First-principles data

According to r2SCAN+rVV10, a free-standing (100) film of 6 cation layers cut from polar orthorhombic (Pca21) Hf0.5Zr0.5O2 (polar axis c, Hf and Zr in alternate planes, with 1 × (O added as a peroxide) on each face per 26 Å² cell) (remark: not checked against measurements) has a mean bond length of peroxide O bound to 2 cations (at the polarization's positive face) of 2.20 Å and a mean Bader charge of peroxide O bound to 2 cations (at the polarization's positive face) of -0.68 e.